DFT results

At the PBEsol level, the (010) surface of Cd3Zn2S5 [Cm] (4.0 Å film) (remark: doubtful: it includes the strain energy of another functional's geometry) shows a surface energy of 0.4 J/m².
At the PET-OMAD-S (machine-learned potential) level, Zn3S2Se(11-20) [P3m1] (7.7 Å thick layer) shows a surface energy of 0.4 J/m².
According to PBE, the (100) surface of KLiZnS2 [I-4m2] (5.9 Å film) (remark: doubtful: it includes the strain energy of another functional's geometry) has a surface energy of 0.7 J/m².
According to PBE+D3, Rb2Se3(1 1 0) [Cmc2_1] (12.5 Å thick layer) (remark: doubtful: it includes the strain energy of another functional's geometry) has a surface energy of 0.4 J/m².
According to PBE, Sn2Sb2Se5(0 1 0) [Cm] (5.9 Å thick layer) has a surface energy of 0.0 J/m².
According to PBEsol, Zr2NiZnAl2(0 1 0) [C2/m] (3.8 Å thick layer) has a surface energy of 1.8 J/m².
According to PBE+D3, InAl2P3(11-20) [P3m1] (4.0 Å thick layer) (remark: doubtful: it includes the strain energy of another functional's geometry) has a surface energy of 0.8 J/m².
According to PET-OMAD-S (machine-learned potential), ordered CdS0.5Se0.5(1 0 0) [Pmn2_1] (8.3 Å thick layer) has a surface energy of 0.3 J/m².
According to r2SCAN, SiGeN2O(1 0 0) [P2_1] (14.3 Å thick layer) has a surface energy of 1.8 J/m².
According to r²SCAN+D3(BJ), half-Heusler LiZnP(1 1 0) (10.2 Å thick layer) has a surface energy of 0.9 J/m².
According to SevenNet-l3i5 (machine-learned potential), the (11-20) surface of IrCo [R-3m] (5.3 Å film) (remark: not the ground state) has a surface energy of 3.5 J/m².
According to PBEsol, the (11-20) surface of γ-MoC [P-6m2] (4.4 Å film) (remark: doubtful: it includes the strain energy of another functional's geometry) has a surface energy of 3.7 J/m².
At the MACE-MPA-0 (machine-learned potential) level, C40 NbSi2(0001) [P6_422] (4.4 Å thick layer) (remark: doubtful) shows a surface energy of 1.8 J/m².
According to MEAM (force field), Ag(0001) [R-3m] (7.0 Å thick layer) has a surface energy of 0.8 J/m². In the lab, Ag (Fm-3m) shows a mean surface energy of 1.12 J/m² (polycrystal).
At the PET-OMat-S (machine-learned potential) level, the (11-20) surface of Al2PAs [R3m] (11.8 Å film) shows a surface energy of 0.8 J/m².
According to PET-OMat-S (machine-learned potential), Cd3SeS2(1 0 0) [Imm2] (8.4 Å thick layer) has a surface energy of 0.3 J/m².